{"formula": "WMoSe2Te2", "sg": "P-6m2", "xc": "PBE", "calculated widest gap near the Fermi level [eV]": 0.783, "calculated gap between filled and empty levels [eV]": 0.783}
{"formula": "ScGaN2", "sg": "P-4m2", "case": "O_N, 12.5% O", "xc": "PBEsol", "calculated widest gap near the Fermi level [eV]": 1.702, "calculated gap between filled and empty levels [eV]": 0.000}
{"formula": "SnGeSSe", "sg": "Pm", "case": "S_Se⁰ (next to 2 Ge and 1 Sn), 32-atom cell", "xc": "PBEsol", "calculated widest gap near the Fermi level [eV]": 0.616, "calculated gap between filled and empty levels [eV]": 0.616}
{"formula": "BiSb3Se3Te3", "sg": "P1", "case": "As_Sb (next to 2 Se and 4 Te), 1 in 9", "xc": "PBE0", "calculated widest gap near the Fermi level [eV]": 1.087, "calculated gap between filled and empty levels [eV]": 1.087}
{"formula": "2H-MoS2", "sg": "P63/mmc", "case": "W_Mo, 1 in 8", "xc": "LDA", "calculated widest gap near the Fermi level [eV]": 0.734, "calculated gap between filled and empty levels [eV]": 0.734}
{"formula": "WO2", "sg": "P63/mmc", "case": "O_i⁰, 24-atom cell", "xc": "rev-vdW-DF2", "calculated widest gap near the Fermi level [eV]": 0.973, "calculated gap between filled and empty levels [eV]": 0.973}
{"formula": "KNiP3O9", "sg": "R3", "case": "V_O⁰ (site 3 of 3), 28-atom cell", "xc": "PBE", "calculated widest gap near the Fermi level [eV]": 2.117, "calculated gap between filled and empty levels [eV]": 1.164}
{"formula": "Ti4PdPt3Ge4", "sg": "P-43m", "xc": "vdW-DF-C09", "calculated widest gap near the Fermi level [eV]": 0.869, "calculated gap between filled and empty levels [eV]": 0.869}
{"formula": "BC2N", "sg": "P2221", "case": "O_N, under -0.8% of biaxial strain in the (010) plane, 1 in 8", "xc": "r2SCAN", "calculated widest gap near the Fermi level [eV]": 0.716, "calculated gap between filled and empty levels [eV]": 0.000, "measured": "undoped BC2N (phase not stated): band gap 2.0 eV"}
{"formula": "Cu2GaAlSe4", "sg": "I-4", "xc": "LDA", "calculated widest gap near the Fermi level [eV]": 0.563, "calculated gap between filled and empty levels [eV]": 0.563, "measured": "CuAl0.5Ga0.5Se2 (alloy): band gap 2.21 eV (single crystal, 10 K, from A exciton series, wavelength-modulated reflectivity)"}
{"formula": "WSeTe", "case": "W_Te⁰ in a sheet, under +1.2% of biaxial strain in its plane, 36-atom cell", "xc": "r2SCAN+rVV10", "calculated widest gap near the Fermi level [eV]": 0.609, "calculated gap between filled and empty levels [eV]": 0.000}
{"formula": "SrF2", "sg": "I4/mmm", "case": "La_Sr, under -2.25% of biaxial strain in the (001) plane, 1 in 8", "xc": "PBEsol", "remark": "doubtful: the moment doesn't fit the electron count, so bands are partly filled on this k-mesh", "calculated widest gap near the Fermi level [eV]": 6.595, "calculated gap between filled and empty levels [eV]": 0.000}
{"formula": "GeSiCSn", "sg": "P3m1", "xc": "PBE0", "calculated widest gap near the Fermi level [eV]": 0.715, "calculated gap between filled and empty levels [eV]": 0.715}
{"formula": "HfO2", "sg": "Pbca", "case": "Zr_Hf, 12.5% Zr", "xc": "LDA", "calculated widest gap near the Fermi level [eV]": 3.753, "calculated gap between filled and empty levels [eV]": 3.753, "measured": "HfO2 (phase not stated): band gap 5.6 eV (approximate, gate dielectric)"}
{"formula": "Rb2MoAgCl6", "sg": "Fm-3m", "case": "S_Cl, 1 in 18", "xc": "PBE", "calculated widest gap near the Fermi level [eV]": 0.614, "calculated gap between filled and empty levels [eV]": 0.000}
{"formula": "Ga4AlP2As3", "sg": "Cm", "case": "Sb_As (site 2 of 3), 1 in 9", "xc": "AM05", "calculated widest gap near the Fermi level [eV]": 0.884, "calculated gap between filled and empty levels [eV]": 0.884}